First-principles data

compound  space group  system  theory  result
monoclinic Cu2CdSiSe3S  Cm, monoclinic  Li on the Cd site (Li(Cd))  r²SCAN with HSE06 band edges  transition level above valence band (0/-1) 0.08 eV; transition level below conduction band (0/-1) 1.60 eV
LiNbO3-type MgTiO3  R3c  Ti on Mg's site  HSE06 hybrid DFT  transition level above valence band (+2/+1) 3.79 eV; transition level below conduction band (+2/+1) 1.32 eV; transition level above valence band (+1/0) 4.56 eV; transition level below conduction band (+1/0) 0.55 eV; transition level above valence band (0/-1) 4.67 eV; transition level below conduction band (0/-1) 0.44 eV
monoclinic TlSbP2Se6  P2_1, monoclinic  Cl on the Se site (Cl(Se)), 2a position with (x, y, z) = (0.09, 0.7, 0.23)  r²SCAN+rVV10 with HSE06 band edges  transition level above valence band (+1/-1) 1.12 eV; transition level below conduction band (+1/-1) 0.95 eV
tetragonal CdBeTe2  I-42d, tetragonal  Te self-interstitial (Te(i))  HSE06 hybrid DFT  transition level above valence band (+2/+1) 0.11 eV; transition level below conduction band (+2/+1) 2.62 eV; transition level above valence band (+1/0) 0.33 eV; transition level below conduction band (+1/0) 2.41 eV; transition level above valence band (0/-1) 2.46 eV; transition level below conduction band (0/-1) 0.28 eV